DFT results

BaMgVF6 (space group P-31c) was studied in r²SCAN+U, where its slope of Eg versus pressure equals 30.1 meV/GPa, its calculated bandgap volume deformation potential αV equals -1.98 eV, its calculated V(∂Eg^dir/∂V) equals -2.02 eV, its log-log slope of magnetic moment versus volume equals 0.01 and its incompressibility K equals 65.7 GPa. B1 LuN was studied in r2SCAN, where its slope of Eg versus pressure equals -21.2 meV/GPa, its calculated bandgap volume deformation potential αV equals 3.95 eV, its calculated V(∂Eg^dir/∂V) equals 4.17 eV and its incompressibility K equals 186 GPa. Ba2Hf3Se8 (space group C2/m, No. 12) was studied in r²SCAN+rVV10, where its slope of Eg versus pressure equals -48.7 meV/GPa, its calculated bandgap volume deformation potential αV equals 2.20 eV, its calculated V(∂Eg^dir/∂V) equals 2.03 eV and its incompressibility K equals 45.1 GPa. Within r2SCAN, Ca6N3H2Br (space group P-3m1, No. 164) is found to have a slope of Eg versus pressure of -8.6 meV/GPa, a calculated bandgap volume deformation potential αV of 0.47 eV, a calculated V(∂Eg^dir/∂V) of 0.47 eV and an incompressibility K of 54.8 GPa. Sr3Ga3Ge2SbO14 (space group P321, No. 150) was studied in r2SCAN, where its slope of Eg versus pressure equals 54.9 meV/GPa, its calculated bandgap volume deformation potential αV equals -5.81 eV, its calculated V(∂Eg^dir/∂V) equals -5.34 eV and its incompressibility K equals 106 GPa. Within r²SCAN+rVV10, C23H28NO3P (space group P1, No. 1) is found to have a slope of Eg versus pressure of -29.3 meV/GPa, a calculated bandgap volume deformation potential αV of 0.34 eV, a calculated V(∂Eg^dir/∂V) of -0.09 eV and an incompressibility K of 11.6 GPa. SnTeS4 (space group P2/m, No. 10) was studied in r²SCAN+rVV10, where its slope of Eg versus pressure equals -79.8 meV/GPa, its calculated bandgap volume deformation potential αV equals 1.97 eV, its calculated V(∂Eg^dir/∂V) equals -0.05 eV and its incompressibility K equals 24.7 GPa. Within r²SCAN+rVV10, CuInTeS (space group Cc, No. 9) is found to have a slope of Eg versus pressure of 52.7 meV/GPa, a calculated bandgap volume deformation potential αV of -3.32 eV, a calculated V(∂Eg^dir/∂V) of -3.32 eV and an incompressibility K of 62.9 GPa. Within r2SCAN, HfNbO4 (space group Cmmm, No. 65) is found to have a slope of Eg versus pressure of -4.7 meV/GPa, a calculated bandgap volume deformation potential αV of 1.07 eV, a calculated V(∂Eg^dir/∂V) of -0.03 eV, a log-log slope of magnetic moment versus volume of 0.37 and an incompressibility K of 227 GPa. CuCrGeS4 (space group Imma, No. 74) was studied in r2SCAN, where its slope of Eg versus pressure equals 5.6 meV/GPa, its calculated bandgap volume deformation potential αV equals -0.53 eV, its calculated V(∂Eg^dir/∂V) equals -0.53 eV, its log-log slope of magnetic moment versus volume equals 0.45 and its incompressibility K equals 95.3 GPa. MgNb2O6 (space group Pbcn) was studied in r2SCAN, where its slope of Eg versus pressure equals 7.6 meV/GPa, its calculated bandgap volume deformation potential αV equals -1.13 eV, its calculated V(∂Eg^dir/∂V) equals -1.13 eV and its incompressibility K equals 149 GPa. SrZnHf2N4 (space group Cmcm) was studied in r2SCAN, where its slope of Eg versus pressure equals -15.6 meV/GPa, its calculated bandgap volume deformation potential αV equals 2.69 eV, its calculated V(∂Eg^dir/∂V) equals 2.54 eV and its incompressibility K equals 173 GPa. Within r2SCAN, EuBi2O4Cl (space group P4/mmm, No. 123) is found to have a slope of Eg versus pressure of 10.4 meV/GPa, a calculated bandgap volume deformation potential αV of -0.70 eV, a calculated V(∂Eg^dir/∂V) of -0.70 eV, a log-log slope of magnetic moment versus volume of 0.05 and an incompressibility K of 67.3 GPa. Ca2Fe2O5 (space group Ima2, No. 46) was studied in r²SCAN+U, where its slope of Eg versus pressure equals -21.5 meV/GPa, its calculated bandgap volume deformation potential αV equals 2.94 eV, its calculated V(∂Eg^dir/∂V) equals 2.54 eV, its log-log slope of magnetic moment versus volume equals 0.09 and its incompressibility K equals 137 GPa. C3H5LiO2 (space group P21/c) was studied in r²SCAN+rVV10, where its slope of Eg versus pressure equals 24.7 meV/GPa, its calculated bandgap volume deformation potential αV equals -0.34 eV, its calculated V(∂Eg^dir/∂V) equals -0.34 eV and its incompressibility K equals 13.6 GPa. Within r2SCAN, Ca3Al3N5 (space group P-1, No. 2) is found to have a slope of Eg versus pressure of 47.4 meV/GPa, a calculated bandgap volume deformation potential αV of -5.69 eV, a calculated V(∂Eg^dir/∂V) of -5.95 eV and an incompressibility K of 120 GPa.